First-principles data

| formula | symmetry | system | theory | result | lab value |
|---|---|---|---|---|---|
| Y₂TaVO₈ | I-4m2 | - | r2SCAN | density 5.314 g/cm³; mean distance to the nearest neighbour 1.866 Å; lattice constant a 7.195 Å; lattice constant c 6.492 Å; mean distance from V to its 4 nearest neighbours 1.716 Å; mean distance from Ta to its 4 nearest neighbours 1.847 Å | - |
| InN | F-43m | +2% uniaxial strain along [110] | r2SCAN | density 6.783 g/cm³; mean distance to the nearest neighbour 2.169 Å; shortest distance from N to its first shell of neighbours 2.169 Å; longest distance from N to its first shell of neighbours 2.175 Å; mean transverse strain -0.655 % | unstrained InN (cubic, F-43m): density 6.97 g/cm³ (X-ray) |